Calculations on gaseous Co(dmp)3 (dmp: 3-dimethylaminopropyl) with PBE0-D3(BJ) (remark: a ground state's spin is unsure) yield an energy of the triplet relative to the singlet of -19.8 kJ/mol.

With PBE0-D3(BJ), we obtain for gaseous LaBr (remark: a ground state's spin is unsure) an energy of the triplet relative to the singlet of -1.9 kJ/mol.

Calculations on gaseous NiH(NH2)Cl2 with PBE0-D3(BJ)//ωB97X-V (remark: spin-contaminated; a species has a lower, rearranged form) yield an energy of the triplet relative to the singlet of 11.6 kJ/mol.

Calculations on gaseous LaF with ωB97M(2)//PBE0-D3(BJ) yield an energy of the triplet relative to the singlet of 21.0 kJ/mol.

With PW6B95-D3(BJ)//ωB97X-D3(BJ), we obtain for gaseous CoH(CH3O)(CO)2(NO) (remark: spin-contaminated; a species has a lower, rearranged form) an energy of the triplet relative to the singlet of 28.2 kJ/mol.

With PBE0-D3(BJ), we obtain for gaseous [V(NHMe)4]2 (remark: a ground state's spin is unsure) an energy of the triplet relative to the singlet of 0.6 kJ/mol.

Calculations on gaseous Zr(NMe2)2 with ωB97M(2)//PBE0-D3(BJ) (remark: a ground state's spin is unsure) yield an energy of the triplet relative to the singlet of 5.2 kJ/mol.

With r2SCAN-D4//PBE0-D3(BJ), we obtain for gaseous [V(iPr)4]2 (remark: a ground state's spin is unsure) an energy of the triplet relative to the singlet of 0.0 kJ/mol.

Calculations on gaseous CoH(OH)(CO)2(NO) with r2SCAN-D4//ωB97X-D3(BJ) (remark: spin-contaminated) yield an energy of the triplet relative to the singlet of 59.8 kJ/mol.

Calculations on gaseous TaCl3 with PBE0-D3(BJ) (remark: a ground state's spin is unsure) yield an energy of the triplet relative to the singlet of -4.2 kJ/mol.

Calculations on gaseous Ni(dmap)2 (dmap: 1-dimethylamino-2-propoxide) with PBE0-D3(BJ) (remark: a ground state's spin is unsure) yield an energy of the triplet relative to the singlet of 7.4 kJ/mol.

Calculations on gaseous WH2(HCOO)Cp with PBE0-D3(BJ)//ωB97X-D3(BJ) yield an energy of the triplet relative to the singlet of 19.7 kJ/mol.

With PBE0-D3(BJ)//ωB97X-D3(BJ), we obtain for gaseous Ir(CH3O)Cl2 (remark: a ground state's spin is unsure; strong spin-orbit coupling is left out) an energy of the triplet relative to the singlet of 6.3 kJ/mol.

Calculations on gaseous HfI2 with ωB97M-V//PBE0-D3(BJ) (remark: spin-contaminated) yield an energy of the triplet relative to the singlet of 40.1 kJ/mol.

With PBE0-D3(BJ)//ωB97X-D3(BJ), we obtain for gaseous Mo(N(CH3)2)3Cl an energy of the triplet relative to the singlet of 8.4 kJ/mol.

With PW6B95-D3(BJ)//ωB97X-D3(BJ), we obtain for gaseous IrH(acac)(OH) (acac: acetylacetonate) an energy of the triplet relative to the singlet of 28.3 kJ/mol.

With ωB97M-V//ωB97X-D3(BJ), we obtain for gaseous Ru(CH2CHCH2)2 an energy of the triplet relative to the singlet of 5.4 kJ/mol.

Calculations on gaseous Mo(MeCp)(CO)(NO) with PBE0-D3(BJ)//ωB97X-D3(BJ) yield an energy of the triplet relative to the singlet of 20.4 kJ/mol.

Calculations on gaseous Ru(SiH3)Cp with PW6B95-D3(BJ)//ωB97X-D3(BJ) yield an energy of the triplet relative to the singlet of 51.9 kJ/mol.

With ωB97M-V//PBE0-D3(BJ), we obtain for gaseous Ni(acac)2 (acac: acetylacetonato) (remark: spin-contaminated; a ground state's spin is unsure) an energy of the triplet relative to the singlet of 3.9 kJ/mol.

Calculations on gaseous MoCp(CO)(NO) with r2SCAN-D4//ωB97X-V yield an energy of the triplet relative to the singlet of 19.1 kJ/mol.

With ωB97M-V//ωB97X-D3(BJ), we obtain for gaseous Mo(CH2CHCH2)Cp(CO) an energy of the triplet relative to the singlet of 10.3 kJ/mol.

With PW6B95-D3(BJ)//ωB97X-D3(BJ), we obtain for gaseous Ni(tmeda)(SiH3)Cl (tmeda: tetramethylethylenediamine) an energy of the triplet relative to the singlet of 8.4 kJ/mol.

With PBE0-D3(BJ)//ωB97X-D3(BJ), we obtain for gaseous RuO(N(CH3)2)F3 an energy of the triplet relative to the singlet of 32.0 kJ/mol.